Calculated properties

DFT (r2SCAN) predicts that an In atom (bonded to 6 O; 3.61 Å from the defect) at interstitial H (charge -1; as H on metal; nearest metals Ga at 1.6 Å, In at 2.8 Å, In at 3.1 Å, In at 3.3 Å and Ga at 3.3 Å) in non-crystalline In–Ga–Zn oxide with [In]:[Ga]:[Zn] = 4:1:1 (remark: such values missed their lab check, which had only other elements; a learned potential made the glass; usually not the lowest form at this charge) has a ¹¹⁵In nuclear quadrupole coupling constant (C_Q) of 145 MHz and a η (EFG) of 0.33.
DFT (r2SCAN) gives an In atom (bonded to 7 O at 2.06 to 2.55 Å) in a-In-Ga-O (cation ratio In:Ga = 2:1) (quenched structure 8, no defects) (remark: such values missed their lab check, which had only other elements; a learned potential made the glass; the sign means little, as η is near 1) a ¹¹⁵In nuclear quadrupole coupling constant (C_Q) of 177 MHz and a η (EFG) of 0.91.